Simulation summary

| Crystal | Space group | System | Method | Remark | Result |
|---|---|---|---|---|---|
| diffusion of the pair of substitutional B and a vacancy on Si sites in bulk tetragonal MoSi2 | - | - | RPBE | the same calculation in r2SCAN missed its lab check | migration energy 0.55 eV |
| the reaction Hf(NH2)Cp2Cl2* → Hf(NH2)Cp2Cl* + Cl* on Hf/N-terminated HfN(100) | - | - | harmonic transition-state theory on r²SCAN+rVV10//rev-vdW-DF2 | the same calculation in rev-vdW-DF2 missed its lab check on barriers | base-10 logarithm of the per-site reverse rate constant in s⁻¹ at 300 °C and unit coverages 1.9 |
| amorphous Ga-Zn mixed oxide with a molar Ga-to-Zn ratio of 2:1 | - | O atom (bonded to 2 Ga and 1 Zn; 2.99 Å from the defect) at interstitial H (charge -1; as H on metal; nearest metals Ga at 1.5 Å, Zn at 2.4 Å, Ga at 2.5 Å, Ga at 2.9 Å and Ga at 3.3 Å) | LAK on r²SCAN geometries | such values missed their lab check; a learned potential made the glass; usually not the lowest form at this charge | ¹⁷O C_Q 4.86 MHz |
| alpha-aluminum oxide | R-3c | La_Al–Y_Al pair, charge +1, spin 1/2, about C1 symmetry, nucleus: Y with 10 O at 2.02 to 3.06 Å, part of the defect, 2.51 Å from the atom with the most spin | HSE06 | the isotropic part lacks core polarization | smallest-magnitude principal component of A(⁸⁹Y) 7.00 MHz; intermediate-magnitude principal value of the ⁸⁹Y hyperfine tensor 7.82 MHz; ⁸⁹Y HFC principal value (largest in magnitude) 8.04 MHz |
| Si₂Ge≡Ge• centre near the SiO2/relaxed Si0.25Ge0.75(001) interface | - | 1.4 Å into the Si0.25Ge0.75 from interface 1, total charge 0, reaction: Ge-H → bare Ge + H in a nearby bond | r2SCAN | one path at one site in one model; more than one step, with one saddle converged; only H's modes are counted; the same calculation in HSE06 missed its lab check | ΔZPE of the forward barrier for H -0.069 eV; zero-point vibrational energy (ZPVE) correction to the forward barrier height, deuterium case -0.049 eV; ZPVE correction to the reverse reaction barrier with H -0.053 eV; ΔE_ZPE,rev (D) -0.038 eV; zero-point energy correction to the reaction energy, with hydrogen -0.015 eV; ΔZPE of reaction for D -0.011 eV |
| c-silicon | - | Sb_Si–C_i pair, net spin 1 μB at charge 0 and 0 μB at charge -1 | HISS | the carrier moves to other atoms on the way, and a lower barrier may exist; such barriers missed their lab check, and real ones can be far lower | ΔEb for h⁺ capture (Marcus), initial charge state -1 1.41 eV |
| amorphous mixed oxide of indium, gallium and zinc in the atomic proportions 2:3:1 | - | O atom (bonded to 3 In and 1 Zn; 2.60 Å from the defect) at an O vacancy (charge +2; the missing O was bonded to 1 In, 2 Ga and 1 Zn; nearest metals In at 2.0 Å, Ga at 2.0 Å, Zn at 2.2 Å, Ga at 2.4 Å and Ga at 3.4 Å) | r2SCAN | such values missed their lab check; a learned potential made the glass; includes a lasting rearrangement of the glass | ¹⁷O C_Q 3.46 MHz; electric-field-gradient (EFG) asymmetry η 0.64 |
| wurtzite BeO | P63mc | F on O's site, net spin 0 μB at charge -1 and 1 μB at charge -2 | HSE06 | one charge is never the lowest (negative U); from an extrapolated curve; such barriers missed their lab check, and real ones can be far lower | Marcus-theory energy barrier to electron capture, initial charge -1 0.37 eV |
| the reaction Ru(EtCp)2* → Ru(EtCp)* + (EtCp)* on Ru(10-15) precovered with 11.8 H per nm² | - | 1.69 nm² cell | harmonic transition-state theory on RPBE//rev-vdW-DF2 | may be too fast, as any rise to the separated fragments isn't counted | log10 of the probability of reaction per impinging gas molecule at 300 °C, provided the layer does not block it -23.4 |
| wurtzite GaN | P63mc | Sc on Ga's site next to Zn on Ga's site, charge 0, spin 1/2, about Cs symmetry, nucleus: Sc with 4 N at 2.06 Å, part of the defect, 5.05 Å from the atom with the most spin | HSE06 | transition-metal guests' couplings missed their lab check | smallest-magnitude principal value of the ⁴⁵Sc hyperfine tensor 8.53 MHz; principal ⁴⁵Sc hyperfine coupling constant (second largest in magnitude) 8.87 MHz; largest-magnitude principal ⁴⁵Sc HFCC 16.9 MHz; core-polarization contribution to the ⁴⁵Sc isotropic hyperfine coupling constant -1.07 MHz |
| rock-salt magnesium oxide | - | N_O–V_Mg pair, charge +1, spin 1, about Cs symmetry, nucleus: O with 6 Mg at 2.09 to 2.18 Å, 2.81 Å from the atom with the most spin, mean of 2 alike | HSE06 | - | ¹⁷O isotropic hyperfine coupling constant -1.07 MHz; A_dip(¹⁷O) (A∥ = A_iso + 2A_dip) -1.74 MHz; nuclear quadrupole coupling constant of ¹⁷O 0.56 MHz; EFG asymmetry (Vxx − Vyy)/Vzz 0.79; atomic spin population (Voronoi partitioning) 0.017 electrons; integrated p spin density inside the atomic PAW sphere 0.014 electrons |
| monoclinic hafnia | - | Sc_Hf–W_Hf pair, charge -1, spin 1, about C1 symmetry | HSE06 | - | total net spin on hafnium atoms 0.06 electrons; total net spin on oxygen atoms 0.42 electrons; total net spin on scandium atoms 0.00 electrons; total net spin on tungsten atoms 1.51 electrons |
| hexagonal molybdenum phosphide | P-6m2 | Ag_Mo | r2SCAN | not checked against measurements | solution energy of Ag relative to bulk Ag and bulk Mo 3.33 eV |
| TiRuP | P-62m | (11-20) top surface, current in that plane and perpendicular to [0001], single crystal with fully diffuse surfaces | RPBE + a Boltzmann size-effect model | not checked against measurements; its bulk resistivity comes from a calculation that missed its lab check; the phonons aren't converged; the lattice has imaginary phonons at 295 K in one or more functionals; the mean free path is too short for Boltzmann transport to be reliable | resistivity at 295 K for a film thickness of 5 nm 825 μΩ-cm; resistivity at 295 K for a film thickness of 10 nm 812 μΩ-cm; resistivity at 295 K for a film thickness of 20 nm 806 μΩ-cm |
| Co(CO)3(NO)(ads) on CoSi2(111) (Si-term., 5.4 CH3/nm² preadsorbed) | - | 1.12 nm² cell | optB88-vdW//rev-vdW-DF2 | the same calculation in rev-vdW-DF2 missed its lab check on clean surfaces; the surface itself rearranges; it binds differently on the clean surface | weakening of adsorption relative to the clean surface (positive if weaker) -0.62 eV |
| tetragonal Ta4N5 | I4/m | migration of the osmium interstitial | PBEsol on r²SCAN geometries | not checked against measurements | migration energy along [001] 4.40 eV; Em (3D), upper bound 4.71 eV; solution energy at the highest saddle point, relative to bulk Os 8.91 eV |
| vitreous TiSi2O6 | - | one CH4 molecule, at one cell's lowest site, centred 3.04 Å from the nearest atom of the undisturbed glass, closest contact H to O 2.56 Å, at rest | r²SCAN+rVV10 | a learned potential made the glass | highest harmonic frequency of the guest (host atoms fixed) 3150 1/cm; 2nd highest harmonic frequency from the guest-only partial Hessian 3140 1/cm; 3rd largest harmonic wavenumber of the guest species with the host immobilized 3130 1/cm; harmonic vibrational frequency of the guest's 4th highest mode with the glass atoms frozen 3010 1/cm; harmonic vibrational frequency of the guest's 5th highest mode with the glass atoms frozen 1550 1/cm; harmonic vibrational frequency of the guest's 6th highest mode with the glass atoms frozen 1540 1/cm |
| fully dehydroxylated α-quartz SiO2(0001) (siloxane-terminated) | - | band of the rock of CH3 bonded to Si (mixed with the antisymmetric Si-C stretch of CH3 bonded to Si; the 3rd highest in wavenumber of 3 such; 2 modes per cell) at the reacting site after the step SiMe3(NMe2) → SiMe3* + NMe2*, 1.4 nm² cell | PBEsol | not checked against measurements; the product may have lower forms; rough, from few k-points | IR intensity per cell summed over both in-plane directions 0.9 km/mol |
| decomposition of HI* to H* and I* on the (111) surface of NiSi2, Si-terminated and precovered with 6.9 I per nm² | - | 1.15 nm² cell | r²SCAN+rVV10//rev-vdW-DF2 | the same calculation in rev-vdW-DF2 missed its lab check on clean surfaces' barriers; an adsorbed state may be short-lived | ETS − EIS, with the adsorbed reactant as initial state 0.52 eV |
| BN | F-43m | B on N's site, charge +1, spin 1/2, about Cs symmetry | PBEsol on HSE06 geometries | the ground state is unsure | total net spin on boron atoms 0.68 electrons; total net spin on nitrogen atoms 0.32 electrons |
| amorphous In-Zn mixed oxide with a molar In-to-Zn ratio of 1:2 | - | Zn atom (bonded to 4 O; 2.37 Å from the defect) at interstitial H (charge -1; as a hydroxyl; nearest metals Zn at 2.4 Å, Zn at 2.4 Å, In at 2.6 Å, In at 2.7 Å and Zn at 2.7 Å) | HSE06 on r²SCAN geometries | such values missed their lab check; a learned potential made the glass; it may ionize in a larger cell; metals trap two of the electrons, and in HSE06 such forms are almost never as stable as charge +1; includes a lasting rearrangement of the glass | C_Q (e²qQ/h) of ⁶⁷Zn 20.4 MHz |
| H-terminated Ge(100)-(2×1) (one H per dimer atom) | - | etch step F2(g) → F (on a further Ge) + F (on the site's own Ge), with none of the surface's bonds parted, though Ge-Ge is stretched to 3.0 Å (the first reaction of F2 near the Ge-Ge back bond of (*Ge)2GeF2; once the site has reacted with 1 HF), 1.28 nm² cell | r²SCAN+rVV10 | - | zero-point energy difference, product minus isolated reactants 0.02 eV |
| a bilayer of α-In2Se3-type In2S3 (fourfold side up) on α-In2Se3-type In2S3 (fourfold side down) sliding from AbBcA BaCcB to AbBcA CbAaC stacking | - | at -4% biaxial strain, sites lettered from the bottom, anions in capitals | HSE06-D3(BJ) on r²SCAN+rVV10 geometries | not checked against measurements; a layer's own planes slip at some shifts, so it may keep its form only by symmetry | change in the electrostatic potential step (top vacuum minus bottom vacuum) -0.9 mV; half the magnitude of the change in 2D out-of-plane polarization on switching 0.004 pC/m |
| Ir(111)-(2×2) with 0.25 ML of O in fcc sites | - | surface Ir atom (bonded to 9 Ir, and to N of the adsorbate; 1.1 Å below the adsorbate-free surface's top heavy atom) beside reacted Co(CO)3(NO) (split into C2CoNO3 (on Ir) and CO (on Ir and O)), coverage 0.98 per nm² | r²SCAN ΔSCF on r²SCAN+rVV10 geometries | its lab check passed, but had no case like this; other products may be lower | Ir 4f7/2 core-level binding energy (CLBE, Fermi-level reference, aligned to one measured peak) 60.70 eV; iridium 4f7/2 core-electron binding energy shift (ΔCEBE) from the same level in the substrate -0.11 eV; initial-state contribution to the Ir 4f7/2 core-level shift relative to the substrate peak -0.29 eV; final-state component of the Ir 4f7/2 CLS (referenced to the substrate line) 0.18 eV |